{"compound": "TlPF6", "space_group": "R-3m", "method": "r²SCAN", "net magnetic moment [μB per atom]": 0.0}
{"compound": "CaCdO2", "space_group": "Cmmm", "method": "HSE", "net magnetic moment [μB per atom]": 0.0}
{"compound": "F12Li2Mn3V2", "space_group": "P312", "method": "GGA-PBE", "net magnetic moment [μB per atom]": 0.5}
{"compound": "Ca3Ge4Sc7Si4", "space_group": "P1", "method": "GGA-PBE", "net magnetic moment [μB per atom]": 0.0}
{"compound": "perovskite lutetium nickelate", "space_group": "Pnma", "method": "GGA-PBE", "net magnetic moment [μB per atom]": 0.2}
{"compound": "NbOsTaW", "space_group": "Pnma", "method": "GGA-PBE", "net magnetic moment [μB per atom]": 0.0}
{"compound": "CdSe (cadmium selenide)", "space_group": "Fm-3m", "method": "r²SCAN", "net magnetic moment [μB per atom]": 0.0}
{"compound": "Ca2I6Pb", "space_group": "P42/m", "method": "r²SCAN", "net magnetic moment [μB per atom]": 0.0}
{"compound": "GeKPt4", "space_group": "Cmcm", "method": "r²SCAN", "net magnetic moment [μB per atom]": 0.0}
{"compound": "NaPuF4", "space_group": "P3", "method": "r²SCAN", "remark": "the magnetic order is undecided", "net magnetic moment [μB per atom]": 0.8}
{"compound": "C2N2TaZr3", "space_group": "R-3m", "method": "r²SCAN", "net magnetic moment [μB per atom]": 0.0}
{"compound": "Ta2WOs", "space_group": "P42/mmc", "method": "GGA-PBE", "net magnetic moment [μB per atom]": 0.0}
{"compound": "BC2LiO6", "space_group": "C2", "method": "PBE0", "net magnetic moment [μB per atom]": 0.0}
{"compound": "PdRuZr2", "space_group": "Fm-3m", "method": "GGA-PBE", "net magnetic moment [μB per atom]": 0.0}
{"compound": "RePt3", "space_group": "R-3m", "method": "r²SCAN", "net magnetic moment [μB per atom]": 0.0}
{"compound": "AlC2LiO6", "space_group": "P-31c", "method": "r²SCAN", "net magnetic moment [μB per atom]": 0.0}
{"compound": "double perovskite CoIrO6Sr2", "space_group": "I4/m", "method": "r²SCAN", "net magnetic moment [μB per atom]": 0.6}
{"compound": "BaFe2NaO6", "space_group": "P4/mmm", "method": "r²SCAN", "net magnetic moment [μB per atom]": 0.8}
{"compound": "scheelite-type barium tungstate", "method": "GGA-PBEsol", "net magnetic moment [μB per atom]": 0.0}
{"compound": "CaBeF4 (calcium fluoroberyllate)", "space_group": "I-42m", "method": "GGA-PBE", "net magnetic moment [μB per atom]": 0.0}
{"compound": "AgCl3Mn", "space_group": "R-3", "method": "r2SCAN+U+rVV10", "net magnetic moment [μB per atom]": 0.0}
{"compound": "Bi2HgRa2", "space_group": "I4/mmm", "method": "r2SCAN+rVV10", "net magnetic moment [μB per atom]": 0.0}
{"compound": "AgFe2Na3O6", "space_group": "P-3m1", "method": "r2SCAN+U", "remark": "the magnetic order is undecided", "net magnetic moment [μB per atom]": 0.2}
{"compound": "PrZn2", "space_group": "Imma", "method": "GGA-PBE", "remark": "4f moments left out", "net magnetic moment [μB per atom]": 0.0}